DFT results

Task: estimate the DFT (r2SCAN) result for hcp Hf in P63/mmc.
Answer: formation energy from the elements 0.0 eV/atom

Task: estimate the r2SCAN+rVV10 result for RbGa6Ge in R-3m, no. 166.
Answer: formation energy from the elements -0.1 eV/atom